First-principles data

We ran r²SCAN on SnWO5 (C2) and found that its shortest bond length from W to its first coordination sphere is 1.777 Å and its longest W–X distance (X = first-shell neighbor) is 2.116 Å.